| formula | space group | case | functional | remark | result |
|---|---|---|---|---|---|
| Fe3PtPd2 | Pmmm | neutral Pt-on-Fe antisite (next to 4 Fe and 8 Pd), 36-atom cell | SOGGA | - | D(E) averaged from about 0.4 eV below to about 0.4 eV above E_F 0.807 states/eV per atom; DOS spin polarization near E_F -54.54 %; M_tot per cell 57.88 μB; maximum spin magnetic moment on a single atom 3.074 μB |
| Sc2PTe2 | - | Cl substituting for Te in a sheet, 4.17% Cl | SG4 | doubtful | work function φ 5.0 eV |
| YFeIn₅ | P4/mmm | Y(Fe)× center, supercell size: 28 atoms, reference: pure elements | HSE06 | doubtful: it includes the strain energy of another functional's geometry | defect formation energy 0.5 eV |
| Ti₂GeN | R-3m | - | optB88-vdW | - | D(E) averaged from about 0.4 eV below to about 0.4 eV above E_F 0.679 states/eV per atom |
| Hf4Pd | I4/mmm | (110) surface, 9.0 Å film | LDA | doubtful: it includes the strain energy of another functional's geometry | γ_surf 1.9 J/m² |
| Ni₃Fe₂Cu₃ | Cmmm | - | EAM (force field) | - | Hill shear modulus 58.67 GPa; polycrystalline Young's modulus (Hill) 153.1 GPa; frequency of the highest optical mode at Γ in the computed cell 293.2 1/cm; ν_VRH 0.305; longitudinal sound velocity v_l (polycrystalline) 4.927 km s⁻¹; speed of sound (shear waves, polycrystal) 2.610 km s⁻¹ |
| TiIrCoSi | F-43m | (110) facet, film 6.3 angstroms in thickness | LDA | not the ground state | D(E) averaged from about 0.2 eV below to about 0.2 eV above E_F 0.708 states/eV per atom; maximum spin magnetic moment on a single atom 0.054 μB; DOS spin polarization near E_F -0.49 % |
| ZnMoF₆ | C2/m | - | HSE03 | - | calculated electronic band gap 1.9 eV |